Task: estimate the PET-OMat-S (machine-learned potential) result for BaLa3Zn2 in P4mm.
Answer: lowest optical phonon at the zone centre (negative if imaginary) 36.63 cm⁻¹

Task: estimate the HSE06 result for rhombohedral Mg2Cd3S3Te2 in R3m (under uniaxial strain of +0.8% in the [11-20] direction).
Answer: lowest optical phonon at the zone centre (negative if imaginary) 26.48 cm⁻¹

Q: What does PBEsol give for monoclinic lead tantalum oxide (PbTa2O6) in C2/m?
A: The lowest optical phonon at the zone centre (negative if imaginary) is 46.86 cm⁻¹, the mean electronic relative permittivity is 4.849 and the long-wavelength refractive index (mean over directions) is 2.202.

Task: estimate the r²SCAN result for monoclinic rubidium potassium sulfide (RbKS5) in Cm (at 3 GPa).
Answer: lowest optical phonon at the zone centre (negative if imaginary) 59.80 cm⁻¹, mean electronic relative permittivity 4.175 and long-wavelength refractive index (mean over directions) 2.043